Simulation summary

crystal & symmetry & case & functional & remark & result \\
\hline
iodine (I) & C2 & substitutional Te atom (TeI) (site 3 of 4), site fraction 1/24 & TM & - & net spin moment of the cell 1.003 μB; largest spin moment on one atom 0.358 μB \\
Rb$_2$AsP$_2$ & Fmmm & neutral vacant As site (VAs), 30-atom supercell & DFT (PBEsol) & doubtful: the moment doesn't fit the electron count, so bands are partly filled on this k-mesh & net spin moment of the cell 0.704 μB; largest spin moment on one atom 0.083 μB \\
PtGeS$_2$Se & C2/m & substitutional P on the S site (PS) (2-fold site), x_P = 8.33% & r2SCAN+rVV10 & - & net spin moment of the cell 1 μB; largest spin moment on one atom 0.445 μB \\
Cu3Nb2O8 & P-1 & Mo substituting for Nb, 1 in 4 & r2SCAN+D3(BJ) & not the ground state & net spin moment of the cell 5 μB; largest spin moment on one atom 0.662 μB \\
wolframite-type scandium tantalate & P2/c & substitutional Ir on the Ta site (IrTa), x_Ir = 25% & r2SCAN+rVV10 & - & net spin moment of the cell 2 μB; largest spin moment on one atom 0.925 μB \\
gadolinium aluminate perovskite & - & substitutional Cd on the Al site (CdAl), x_Cd = 25% & DFT (PBEsol) & doubtful: the run may have ended in a false, metastable or unconverged electronic or spin state & net spin moment of the cell 29 μB \\
Ba2Cu3O4Br2 & Fmmm & Sb substituting for Cu (site 1 of 2), 1 in 9 & hybrid DFT (HSE06) & - & net spin moment of the cell 7 μB; largest spin moment on one atom 0.718 μB \\
BaIrPdO$_6$ & P312 & neutral H interstitial (H$_{\mathrm{i}}$), 27-atom supercell & AM05 & doubtful: the moment doesn't fit the electron count, so bands are partly filled on this k-mesh & net spin moment of the cell 7.572 μB; largest spin moment on one atom 1.239 μB \\
K4InBr5 & I4/m & S substituting for Br (next to 2 In and 4 K), 1 in 20 & DFT (r2SCAN) & - & net spin moment of the cell 1 μB; largest spin moment on one atom 0.210 μB \\
Sr$_2$Fe$_2$OS$_2$F$_2$ & I4/mmm & neutral vacant S site (VS), 36-atom supercell & hybrid DFT (HSE06) & doubtful & net spin moment of the cell 30 μB \\
zinc-blende ZnS & F-43m & Ta substituting for Zn, 1 in 27 & DFT (PBEsol) & doubtful: the moment doesn't fit the electron count, so bands are partly filled on this k-mesh & net spin moment of the cell 2.75 μB; largest spin moment on one atom 1.176 μB \\
LiF$_2$H & P6$_3$/mmc & neutral vacant H site (VH), 32-atom supercell & WC & - & net spin moment of the cell 1 μB; largest spin moment on one atom 0.368 μB \\
γ-GaSe & R3m & Mo substituting for Se (site 2 of 2), 1 in 14 & r2SCAN+rVV10 & doubtful: the moment doesn't fit the electron count, so bands are partly filled on this k-mesh & net spin moment of the cell 2.458 μB; largest spin moment on one atom 2.166 μB \\
NpN & Fm-3m & neutral Np vacancy, 32-atom cell & PBEsol+D4 & doubtful & net spin moment of the cell 41.01 μB \\
L10 NiPt & P4/mmm & substitutional Ru on the Ni site (RuNi), site fraction 1/16 & DFT (PBEsol) & doubtful & net spin moment of the cell 13.77 μB \\
beta-MgMoO4 & C2/m & Ga substituting for Mg (site 1 of 2), 1 in 8 & optB86b-vdW & - & net spin moment of the cell 0.988 μB; largest spin moment on one atom 0.144 μB \\